| Compound | Functional | Remark | log10 of the forward rate coefficient in s⁻¹ at 200 °C | log10 of the forward rate coefficient in s⁻¹ at 300 °C | log10 of the forward rate coefficient in s⁻¹ at 400 °C | lg(k_rev/s⁻¹) at 300 °C, site-normalised, unit coverages |
|---|---|---|---|---|---|---|
| dissociation step *CC(O)O → *CO2 + *C on the (0001) facet of Ru | harmonic transition-state theory on r2SCAN+rVV10//rev-vdW-DF2 | the same calculation in rev-vdW-DF2 missed its lab check on barriers | 8.7 | 9.5 | 10.1 | 5.1 |
| elementary step C2H5(ad) → CH3(ad) + CH2(ad) on TiSi(210) terminated by Si atoms (axis order b < c < a) | harmonic transition-state theory on r2SCAN+rVV10//rev-vdW-DF2 | the same calculation in rev-vdW-DF2 missed its lab check on barriers | -2.0 | 0.6 | 2.5 | -0.2 |